Simulation summary

[HSE06 hybrid DFT] TiSnSi2O8 [P3], P3 order with 50% unlike pairs (remark: doubtful: it includes the strain energy of another functional's geometry): configurational energy relative to the ordered P3 structure containing 25% unlike pairs = -9.980 meV atom⁻¹